We ran r²SCAN on an In atom (bonded to 5 O and 1 H; to 6 O without the defect; 2.09 Å from the defect) at an O vacancy holding one H (charge +1; as H on metal; the missing O was bonded to 3 In and 1 Zn; nearest metals Zn at 1.8 Å, In at 2.2 Å, In at 2.3 Å, In at 2.5 Å and Zn at 3.0 Å) in InGaZnO4 in the amorphous phase (remark: such values missed their lab check, which had only other elements; a learned potential made the glass) and found that its ¹¹⁵In NMR quadrupolar coupling parameter C_Q is -224 MHz and its quadrupole asymmetry parameter η is 0.75.